1. tetragonal Mo5NbTi2 (space group I4/mmm, tetragonal): PET-OMAD-S (machine-learned potential) formation energy from the elements -0.10 eV atom⁻¹
2. LaAuAl (space group P-62m): WC (remark: doubtful: it includes the strain energy of another functional's geometry) formation energy from the elements -0.74 eV atom⁻¹
3. tetragonal La2Mg (space group I4/mmm, tetragonal): PET-OMat-S (machine-learned potential) formation energy from the elements -0.05 eV atom⁻¹
4. WV3N4 (space group P3m1): HSE formation energy from the elements -0.65 eV atom⁻¹